Computed values

Task: estimate the LAK + Landauer transport result for interstitial C at the (113) twin boundary of C54-TiSi2 (solute coverage 1.4 nm⁻², axes a < b < c) (remark: the same calculation in r2SCAN missed its lab check on pure metals' clean boundaries; may not be converged).
Answer: specific resistance added to the clean boundary's 0.16 fΩ m², specific resistance 1.82 fΩ m², mean electron reflection probability 52.4 % and Landauer conductance per area 0.2874 ×10¹⁵ S/m²

Task: estimate the r²SCAN + Landauer transport result for B at the Σ3 (111)[1-10] symmetric tilt grain boundary in bcc Mo (interstitial site, solute coverage 5.82 atoms/nm²) (remark: this method missed its lab check on pure metals' clean boundaries).
Answer: specific resistance added to the clean boundary's -0.014 fΩ m², specific resistance 0.770 fΩ m², mean electron reflection probability 48.3 % and Landauer conductance per area 0.6264 ×10¹⁵ S/m²

Q: What does LAK + Landauer transport give for P segregated at the fcc Rh Σ5 (210)[001] symmetric tilt GB (interstitial site, solute coverage 1.24 atoms/nm²) (remark: the same calculation in r2SCAN missed its lab check on pure metals' clean boundaries; may not be converged)?
A: The specific resistance added to the clean boundary's is 0.020 fΩ m², the specific resistance is 0.322 fΩ m², the mean electron reflection probability is 43.3 % and the Landauer conductance per area is 1.344 ×10¹⁵ S/m².

Q: What does LAK + Landauer transport give for C replacing Si at a (101) twin boundary in NiSi (MnP-type) (with 0.99 solute atoms per square nanometre) (remark: the same calculation in r2SCAN missed its lab check on pure metals' clean boundaries; a lower structure may exist; may not be converged)?
A: The specific resistance added to the clean boundary's is 0.58 fΩ m², the specific resistance is 2.33 fΩ m², the mean electron reflection probability is 59.0 % and the Landauer conductance per area is 0.2532 ×10¹⁵ S/m².

Task: estimate the r²SCAN + Landauer transport result for S guest atoms at the symmetric (11-21)[1-100] tilt boundary of hcp Ru (substitutional solute on the Ru site, 4.77 atoms nm⁻²) (remark: this method missed its lab check on pure metals' clean boundaries; may not be converged).
Answer: specific resistance added to the clean boundary's 0.431 fΩ m², specific resistance 0.827 fΩ m², mean electron reflection probability 56.5 % and Landauer conductance per area 0.6833 ×10¹⁵ S/m²

Task: estimate the PBEsol + Landauer transport result for interstitial C at the Σ3 (111)[1-10] symmetric tilt grain boundary in CsCl-type RuAl (with 1.62 solute atoms per square nanometre) (remark: the same calculation in r2SCAN missed its lab check on pure metals' clean boundaries; the solute hardly binds there; the solute's site lies off the boundary plane; may not be converged).
Answer: specific resistance added to the clean boundary's -0.030 fΩ m², specific resistance 1.47 fΩ m², mean electron reflection probability 67.1 % and Landauer conductance per area 0.4563 ×10¹⁵ S/m²

Task: estimate the r²SCAN + Landauer transport result for interstitial F at the Σ11 (113)[1-10] symmetric tilt grain boundary in L12 Al3Sc (1.81 solute atoms per nm²) (remark: this method missed its lab check on pure metals' clean boundaries; may not be converged).
Answer: specific resistance added to the clean boundary's -0.26 fΩ m², specific resistance 1.47 fΩ m², mean electron reflection probability 45.8 % and Landauer conductance per area 0.3106 ×10¹⁵ S/m²

Q: What does PBEsol + Landauer transport give for Ru_Cu substitution at the (101)[010] STGB in θ-CuAl2 (with 1.08 solute atoms per square nanometre) (remark: the same calculation in r2SCAN missed its lab check on pure metals' clean boundaries; a lower structure of the clean boundary exists; may not be converged)?
A: The specific resistance added to the clean boundary's is 0.077 fΩ m², the specific resistance is 0.715 fΩ m², the mean electron reflection probability is 42.0 % and the Landauer conductance per area is 0.5869 ×10¹⁵ S/m².

Task: estimate the r²SCAN + Landauer transport result for the Σ75 (3 -4 0)/(2 -11 10) asymmetric GB (52.2°) of CsCl-type NiAl with Al occupying Ni sites (antisite coverage 3.25 atoms/nm², most stable arrangement identified) (remark: this method missed its lab check on pure metals' clean boundaries; includes any change in the boundary's own structure; may not be converged).
Answer: specific resistance added to the clean boundary's 0.057 fΩ m²

Task: estimate the PBEsol + Landauer transport result for Cl solute at the Σ13(431)[-111] symmetric tilt grain boundary of fcc Cu (substitutional solute on the Cu site, 3.07 atoms nm⁻²) (remark: the same calculation in r2SCAN missed its lab check on pure metals' clean boundaries; may not be converged).
Answer: specific resistance added to the clean boundary's 0.48 fΩ m², specific resistance 0.621 fΩ m², mean electron reflection probability 41.8 % and Landauer conductance per area 0.6733 ×10¹⁵ S/m²

Task: estimate the PBEsol + Landauer transport result for Co at the Σ3 (111)[1-10] symmetric tilt grain boundary in bcc W (interstitial, 5.75 solute atoms per nm²) (remark: the same calculation in r2SCAN missed its lab check on pure metals' clean boundaries; may not be converged).
Answer: specific resistance added to the clean boundary's -0.31 fΩ m², specific resistance 1.10 fΩ m², mean electron reflection probability 50.6 % and Landauer conductance per area 0.4591 ×10¹⁵ S/m²

Task: estimate the LAK + Landauer transport result for P at the Σ5 (210)[001] symmetric tilt grain boundary in fcc Ir (substituting for Ir, 6.05 solute atoms per nm²) (remark: the same calculation in r2SCAN missed its lab check on pure metals' clean boundaries; the solute changed the boundary's structure; may not be converged).
Answer: specific resistance added to the clean boundary's 0.411 fΩ m², specific resistance 0.895 fΩ m², mean electron reflection probability 64.4 % and Landauer conductance per area 0.7193 ×10¹⁵ S/m²